Computed values

monoclinic NiFe₂Se₄ (#12) / HSE (remark: doubtful) / highest spin moment of any atom: 3.274 Bohr magnetons
rhombohedral CsTcF₆ (#166), +3% (0001) biaxial strain / GGA-PBEsol (remark: doubtful: two programs disagree under PBEsol) / average volume per atom: 18.8 Å^3/atom